[RPBE] Si_2O≡Si• defect near the interface of the La-doped HfO2/SiO2/Si(001) stack, 0.4 Å into the Si from interface 4, the lower (001) face of Si against SiO2, total charge 0, reaction: Si• + H2 → Si-H + H (remark: one path at one site in one model; the same calculation in HSE06 missed its lab check): reaction energy from separated reactants to separated products = 1.07 eV
[HSE] Si dangling bond with three Si back-bonds in the near-interface region of Si(001) covered by Al2O3, 0.9 Å into the Si from interface 1, the upper (001) face of Si against Al2O3, total charge 0, reaction: Si• + HF → Si-F + H (remark: one path at one site in one model; not checked against measurements): reaction energy from separated reactants to separated products = 0.69 eV
[RPBE] Ge dangling bond backed by two Si and one Ge near the interface of SiO2 on relaxed Si0.25Ge0.75(001), 1.4 Å into the Si0.25Ge0.75 from interface 1, total charge 0, reaction: Ge• + HF → Ge-F + H (remark: one path at one site in one model; not checked against measurements): reaction energy from separated reactants to separated products = 1.67 eV